Simulation summary

[HSE06] MgPb5S3Se3 in P4/mmm: calculated lowest direct bandgap = 0.826 eV, orientationally averaged effective hole mass (harmonic average) = 0.167 m_0
[PBEsol] niccolite (AsNi), +1.5% equibiaxial strain in (10-10): electronic density of states near the Fermi level (within about 0.2 eV) = 0.563 states/eV per atom, Fermi-surface average of v_F = 5.541 10⁵ m/s, ΔE vs. the undeformed cell = 3.290 meV per atom, ⟨σ_∥⟩ (tension positive) = 2.563 GPa